Simulation summary

formula, symmetry, theory, result
KPbMnBr5, C2/c, r2SCAN+U+rVV10, distance between the nearest manganese and bromine atoms 2.50 Å; distance between the nearest lead and bromine atoms 2.92 Å; distance between the nearest potassium and bromine atoms 3.20 Å
C4H8Cl3MoO2, P-1, r2SCAN+rVV10, distance between the nearest hydrogen and carbon atoms 1.09 Å; distance between the nearest carbon and oxygen atoms 1.48 Å; distance between the nearest molybdenum and oxygen atoms 1.66 Å; distance between the nearest molybdenum and chlorine atoms 2.31 Å